Simulation summary

When orthorhombic NdCoO$_3$ (121) (spin polarization neglected) is calculated with r²SCAN, the surface energy σ is 1.59 J m-2.
We ran r²SCAN on CaSiTeO$_6$ (11$\bar{2}$2) in P312 and found that its surface energy σ is 1.19 J m-2.